Computed values

- Ti4AgCu3Al4 (No. 38): r2SCAN cell length a 8.140 Å, length of lattice vector b 5.098 Å, c-axis length 8.715 Å
- MoFeNi14 (No. 123): PBEsol cell length a 4.960 Å, c-axis length 6.968 Å
- YSc2In2N5 (No. 139): r2SCAN cell length a 3.300 Å, c-axis length 23.28 Å, D_calc 6.269 g/cc, average nearest-neighbor distance 2.258 Å, shortest interatomic contact 2.194 Å
- ordered Mg0.4Cd0.6Te (No. 5): r2SCAN cell length a 14.56 Å, length of lattice vector b 6.518 Å, c-axis length 10.30 Å, D_calc 4.913 g/cc, average nearest-neighbor distance 2.807 Å, ∠(a, c) of the conventional cell 134.9 deg
- LaIr4Se8 (R-3m): r2SCAN cell length a 7.583 Å, c-axis length 18.59 Å
- Co2AgS4 (No. 141): PBEsol cell length a 6.784 Å, c-axis length 9.591 Å
- Co2Si (No. 62), aluminum on the cobalt site (Al_Co) (site 2 of 2), substituted fraction x = 1/16: PBEsol cell length a 4.863 Å, length of lattice vector b 3.665 Å, c-axis length 7.044 Å, average distance from the dopant site to its 13 nearest neighbors 2.535 Å, relative change in mean atomic volume 2.057 %
- Sc2Ir3Rh3B4 (P2/m), Ru substituting for Ir (site 1 of 2), 1 in 6: r2SCAN cell length a 5.482 Å, length of lattice vector b 2.910 Å, c-axis length 9.529 Å, average distance from the dopant site to its 4 nearest neighbors 2.132 Å, relative change in mean atomic volume -0.344 %